When the neutral Ge vacancy in Sn₂GeSeTe₂ (P3m1, No. 156) (relative to the pure elements, supercell of 24 atoms) is calculated with PBEsol, the formation energy is 0.4 eV.

We ran PBE on the neutral Fe vacancy in BaHfFe₂Si₂ (P4mm, No. 99) (relative to the pure elements, supercell of 24 atoms) and found that its formation energy is 1.4 eV.

We ran PBE on a neutral interstitial H atom in InAlNSb (P3m1, No. 156) (relative to the pure elements, supercell of 36 atoms) and found that its formation energy is -0.3 eV.

When the neutral O vacancy in periclase (magnesia) (O-rich limit, 32-atom supercell) is calculated with r2SCAN, the formation energy is 7.5 eV.

When a neutral H interstitial in TiIrO4 (Cmmm) (24-atom cell, from the pure elements) is calculated with PBEsol, the formation energy is -0.5 eV.

When the neutral Th vacancy in beta-thorium(IV) chloride (Cl-rich limit, 30-atom supercell) is calculated with PBEsol (remark: doubtful: the cell, or its vacuum, may be too small for this result), the formation energy is 1.1 eV.

When the neutral N vacancy in GaAlNP (Pmm2, No. 25) (relative to the pure elements, supercell of 32 atoms) is calculated with r2SCAN, the formation energy is 3.0 eV.

We ran PBEsol on the neutral Zn vacancy (site 3 of 3) in CdZn₅O₆ (R3, No. 146) (relative to the pure elements, supercell of 24 atoms) and found that its formation energy is 5.5 eV.